[HSE06] SrZn2Al5 (Immm, orthorhombic) (remark: doubtful): density of states within about 0.4 eV of the Fermi level = 0.217 states/eV per atom
[r2SCAN+rVV10] ZrNi2Si2 (I4/mmm, tetragonal), As_Ni, on 1 of 10 sublattice sites: density of states within about 0.4 eV of the Fermi level = 0.422 states/eV per atom